Simulation summary

CdAl [R-3m] by PET-OMat-S (machine-learned potential) -> volume 20.0 Å³ per atom
monoclinic NiFe2 [No. 12] by PET-OMat-S (machine-learned potential) (remark: doubtful: it relaxed to a cell whose proportions differ from the given one's by over 8%) -> shear modulus (Hill average) 46.26 GPa, Young's modulus (Hill average) 126.5 GPa, highest zone-centre vibration of the computed cell 296.6 cm⁻¹, Poisson's ratio (Hill average) 0.368, longitudinal speed of sound in a polycrystal 5.194 km/s, transverse speed of sound in a polycrystal 2.375 km/s
1T-HfSe2 [P-3m1] by PET-OMat-S+D3(BJ) (machine-learned potential) (remark: without LO-TO splitting) -> top optical phonon 221 cm⁻¹
trigonal Ge3Pb5C5Sn3 [No. 156] by DFT-LDA -> density of states within about 0.4 eV of the Fermi level 0.313 states/eV per atom
monoclinic ZnMnTe2 [No. 8] by GGA-PBEsol -> volume 28.6 Å³ per atom
tetragonal LaYAl2O6 [No. 121], -3% strain applied along the [001] axis by GGA-PBEsol -> energy relative to the unstrained cell 9.688 meV/atom, uniaxial stress, positive in tension -10.06 GPa
LiMgAs [F-43m], +1.5% uniaxial strain along [001] by SevenNet-l3i5 (machine-learned potential) -> volume 20.1 Å³ per atom
hexagonal Zr2NbN3 [No. 174] by r²SCAN -> theoretical band gap 0.00 eV
orthorhombic BaCaZr2O6 [No. 63] by MACE-MPA-0 (machine-learned potential) -> shear modulus (Hill average) 78.14 GPa, Young's modulus (Hill average) 199.2 GPa, Poisson's ratio (Hill average) 0.275, longitudinal speed of sound in a polycrystal 6.942 km/s, transverse speed of sound in a polycrystal 3.868 km/s, elastic Debye temperature 525.9 K
Mg6ZnO7 [C2/m] by GGA-PBEsol -> volume 9.4 Å³ per atom
In2Ga3AuAs6 [P3m1] by PET-OMAD-S (machine-learned potential) -> bulk modulus 61 GPa
rhombohedral Cd6PAs3 [No. 166] by SevenNet-0 (machine-learned potential) -> volume 26.5 Å³ per atom